{"compound": "In2ScS4", "space_group": "Imma", "system": "Al-for-In substitution (Al_In) (4-fold site), on 1 of 8 sublattice sites", "method": "PET-OMat-S (machine-learned potential)", "substitutional energy [eV]": -0.9}
{"compound": "MnCo2Al", "space_group": "Fm-3m", "system": "Rh substituting for Co, 1 in 16", "method": "DFT-PBEsol", "a-axis lattice constant [angstrom]": 5.649, "⟨dNN⟩ (dopant site, 8-fold coordination) [angstrom]": 2.497, "atomic volume change ΔΩ/Ω0 [%]": 1.297}
{"compound": "RbLiPdF6", "space_group": "P312", "method": "hybrid DFT (HSE06)", "a-axis lattice constant [angstrom]": 5.277, "c-axis length [angstrom]": 6.183, "calculated density [g/cm3]": 3.484, "average nearest-neighbor distance [angstrom]": 2.023, "shortest nearest-neighbor distance [angstrom]": 1.904}
{"compound": "BeSrSbH", "space_group": "P3m1", "system": "neutral Be interstitial (Be_i), 72-atom cell, chemical potentials of the pure elements", "method": "optB88-vdW", "remark": "doubtful: it includes the strain energy of another functional's geometry", "ΔEf [eV]": 3.5}
{"compound": "Sc8AsP3Se4", "space_group": "R-3m", "method": "r²SCAN+D3(BJ)", "remark": "doubtful: it includes the strain energy of another functional's geometry", "Sc2AsSe–Sc2PSe mixing energy (R-3m endmembers as reference) [meV/atom]": 1.668}
{"compound": "Al7InP8", "space_group": "Cm", "method": "TASK", "computed maximum bandgap in the neighbourhood of the Fermi energy [eV]": 1.846, "computed energy of the lowest unoccupied state relative to the highest occupied state [eV]": 1.846}
{"compound": "Mn2Al5", "space_group": "R-3m", "system": "neutral Al vacancy (11-fold site), 28-atom cell", "method": "DFT-PBEsol", "average nearest-neighbor outward relaxation at the defect site [angstrom]": -0.177, "max. displacement of host atoms [angstrom]": 0.590}
{"compound": "IrTaHf2(110)", "space_group": "P4/mmm", "system": "film 6.9 angstroms in thickness", "method": "r²SCAN+rVV10", "workfunction [eV]": 4.4}